| crystal | space group | system | method | remark | E_strain [meV/atom] | stress along the uniaxial loading direction (positive for tension) [GPa] |
|---|---|---|---|---|---|---|
| Sr2MnO3 | Immm | -0.5% uniaxial strain along [010] | rigid-ion Morse (force field) | doubtful: it relaxed to a cell whose proportions differ from the given one's by over 8% | 0.179 | -0.751 |